Calculated properties

compound  space group  system  theory  remark  ⁵⁵Mn quadrupole coupling constant C$_{Q}$ [MHz]
diamond cubic elemental silicon  Fd$\bar{3}$m  substitutional Mn atom, charge +1, spin 1, about Td symmetry, nucleus: Mn with 4 Si at 2.48 to 2.49 Å, part of the defect and with the most spin  DD-PBE0 on HSE06 geometries  not checked against measurements; may be spin-contaminated  0.00